Calculated properties

GGA-PBEsol run on BaLaAuTe3 (space group Cmcm), Mg_Au center, 1 in 6 finished: substitution energy = -0.4 eV
PET-OMat-S+D3(BJ) (machine-learned potential) run on P2Se (space group P21/m), Sb substituting for Se, 1 in 8 finished: substitution energy = 0.7 eV